DFT results

Ni5Ta4O15 (P-3) by HSE06 hybrid DFT → largest atom-resolved magnetic moment 1.72 Bohr magnetons, saturation magnetic polarisation J<sub>s</sub> 0.00 T, energy of the lowest non-ferromagnetic order relative to the ferromagnetic state -6 meV per magnetic atom
VFeBi(100) slab (F-43m) by r2SCAN meta-GGA → E<sub>surf</sub> 1.0 J/m²
magnesium selenide (P6<sub>3</sub>/mmc) by r2SCAN+rVV10 → theoretical E<sub>gap</sub> 2.8 eV; vs experiment: MgSe (zinc blende, F-43m): band gap 4.05 eV (300 K)
Ce<sub>4</sub>Os<sub>7</sub> (P-3m1) by r2SCAN meta-GGA → average volume per atom 20 A^3/atom
Be<sub>3</sub>ScN<sub>3</sub> (P6<sub>3</sub>/mmc) by r2SCAN meta-GGA → theoretical lowest direct bandgap 2.75 eV
Li13Zn4N7 (R3m), elements: metals by r2SCAN meta-GGA → formation energy E<sub>f</sub> of the most favorable swap defect between two different elements 0.21 eV
Cs4Pr6OsI13 (1 1 0) surface (C2/m) by r2SCAN+rVV10 → E<sub>surf</sub> 0.2 J/m²
Bi2(SO4)3 (R-3) by r2SCAN meta-GGA → enthalpy of formation -1.4 eV atom⁻¹; vs experiment: Bi2(SO4)3 (phase not stated): formation enthalpy -607.1 kcal/mol (298 K)
CaHg<sub>5</sub>Zn<sub>2</sub>S<sub>8</sub> (P-42m) by r2SCAN meta-GGA → enthalpy of formation -0.6 eV atom⁻¹
ScNb<sub>2</sub>C<sub>2</sub> (R-3m) by r2SCAN meta-GGA → average volume per atom 14 A^3/atom
RbV<sub>4</sub>O<sub>10</sub> (P2<sub>1</sub>/m) by r2SCAN meta-GGA → enthalpy of formation -2.5 eV atom⁻¹
Ca<sub>3</sub>InO (Pm-3m) by r2SCAN meta-GGA → average volume per atom 23 A^3/atom
MnFeNi4Rh2 (I4/mmm), neutral Ni vacancy by r2SCAN meta-GGA → net magnetic moment of the vacancy supercell relative to the pristine supercell 0.08 Bohr magnetons
ScAl<sub>3</sub>N<sub>4</sub>(11-1) slab (Cm) by r2SCAN+rVV10 → E<sub>surf</sub> 2.1 J/m²
RaTiN2 (I-42d) by r2SCAN+rVV10 → theoretical density 7.06 g/cm3, decomposition energy (negative if stable) 54 meV/atom, atomisation energy per atom 5.46 eV atom⁻¹
SrNiO<sub>2</sub>(110) slab (P2<sub>1</sub>2<sub>1</sub>2<sub>1</sub>), non-spin-polarized by r2SCAN meta-GGA → E<sub>surf</sub> 1.4 J/m²